Calculated properties

CO adsorbed on Ni-terminated δ-Ni2Si(100) (axes b < a < c) precovered with 5.7 CO per nm² (1.05 nm² cell) was studied in RPBE//rev-vdW-DF2 (remark: the same calculation in rev-vdW-DF2 missed its lab check on clean surfaces), where its Ead (negative = bound) equals -1.06 eV and its weakening of adsorption relative to the clean surface (positive if weaker) equals 0.45 eV. Within rev-vdW-DF2//r2SCAN+rVV10, Pt(MeCp)Me3 adsorbed on chlorinated rutile TiO2(110), with 2.6 terminal Cl and 2.6 bridging Cl per nm² (coverage 0.87 per nm², intact) (remark: not checked against measurements; depends on the slab's thickness) is found to have an energy of adsorption, negative when adsorption is favorable of -0.85 eV. NH2 adsorbed on GaN(10-10) with one OH on each top Ga and one H on each top N (coverage 1.01 per nm², intact) was studied in HSE06-D3//r2SCAN+rVV10 (remark: not checked against measurements), where its energy of adsorption, negative when adsorption is favorable equals -0.44 eV. Within r2SCAN+rVV10, Cl2 on clean AlN(10-10) (coverage 1.08 per nm², intact) (remark: not checked against measurements; at best metastable, as a reacted form is lower in r2SCAN+rVV10) is found to have an energy of adsorption, negative when adsorption is favorable of -1.28 eV. Within rev-vdW-DF2, CH3CH2OH adsorbed on Ru(0001) already carrying 2.9 PF3 adsorbates per square nanometre (1.02 nm² cell) (remark: this method missed its lab check on clean surfaces) is found to have an Ead (negative = bound) of -1.01 eV and a weakening of adsorption relative to the clean surface (positive if weaker) of -0.17 eV. N2O on Rh(111) with 1.3 hfac nm⁻² preadsorbed (1.57 nm² cell, hfac: hexafluoroacetylacetonate) was studied in RPBE//rev-vdW-DF2 (remark: the same calculation in rev-vdW-DF2 missed its lab check on clean surfaces), where its Ead (negative = bound) equals 0.46 eV. Within r2SCAN+rVV10, F2 on the pristine bixbyite In2O3 (111) surface (coverage 0.56 per nm², intact) (remark: not checked against measurements; at best metastable, as a reacted form is lower in r2SCAN+rVV10) is found to have an energy of adsorption, negative when adsorption is favorable of -0.38 eV. BH3 adsorbed on Ir(211) precovered with 14.6 F per nm² (1.09 nm² cell) was studied in optB88-vdW//rev-vdW-DF2 (remark: the same calculation in rev-vdW-DF2 missed its lab check on clean surfaces; the layer rearranges into a higher form than its reference, and a lower one may exist; the layer has a lower arrangement that the search missed), where its Ead (negative = bound) equals -1.43 eV. Within RPBE//rev-vdW-DF2, MoO2I adsorbed on Mo(111) (remark: the same calculation in rev-vdW-DF2 missed its lab check; a pose with a barely broken bond is lower; some starts fell apart, so it may be short-lived) is found to have an Ead (negative = bound) of -5.42 eV and a formation energy w.r.t. Mo(s) + HI(g) + H2O(g) + H2(g) of -4.16 eV. Within RPBE//rev-vdW-DF2, SiCl4 adsorbed on Ni/Si-terminated NiSi(111) precovered with 0.6 iPr-dad per nm² (1.54 nm² cell, iPr-dad: 1,4-diisopropyl-1,4-diazabutadiene) (remark: the same calculation in rev-vdW-DF2 missed its lab check on clean surfaces) is found to have an Ead (negative = bound) of 0.23 eV. Zr(NMe2)4 adsorbed on bare β-Si3N4(0001) (coverage 0.67 per nm², intact) was studied in rev-vdW-DF2//r2SCAN+rVV10 (remark: not checked against measurements; partly dissociated, with a bond stretched by over 18%; the surface is metastable, as it has a lower form), where its energy of adsorption, negative when adsorption is favorable equals -8.01 eV. Within HSE06-D3//r2SCAN+rVV10, CH4 on clean tetragonal SrTiO3(001) with an outermost SrO layer (coverage 0.83 per nm², intact) (remark: the real surface's reconstruction is left out) is found to have an energy of adsorption, negative when adsorption is favorable of -0.29 eV. Within rev-vdW-DF2//r2SCAN+rVV10, WF6 adsorbed on fluorinated rutile GeO2(110) with 5.6 terminal and 5.6 bridging F per nm² (coverage 0.93 per nm², intact) (remark: not checked against measurements; depends on the slab's thickness) is found to have an energy of adsorption, negative when adsorption is favorable of -0.22 eV. Pt(CH3)2(cod) adsorbed on Pt(111) (cod: 1,5-cyclooctadiene) was studied in RPBE//rev-vdW-DF2 (remark: the same calculation in rev-vdW-DF2 missed its lab check), where its Ead (negative = bound) equals 0.37 eV and its ΔEf (vs. Pt(s), CH4(g), H2(g)) equals 11.62 eV. Co(acac)2 adsorbed on Si-terminated CoSi2(111) precovered with 5.4 Cl per nm² (1.49 nm² cell, acac: acetylacetonate) was studied in r2SCAN+rVV10//rev-vdW-DF2 (remark: the same calculation in rev-vdW-DF2 missed its lab check on clean surfaces; may be bound too weakly, as this method favours another spin), where its Ead (negative = bound) equals -1.85 eV. Within RPBE-D3//r2SCAN+rVV10, CO on bare silicon(111), (2×2) with adatoms and rest atoms (coverage 0.65 per nm², intact) (remark: the same calculation in r2SCAN+rVV10 missed its lab check; at best metastable, as a reacted form is lower in r2SCAN+rVV10) is found to have an energy of adsorption, negative when adsorption is favorable of -0.12 eV.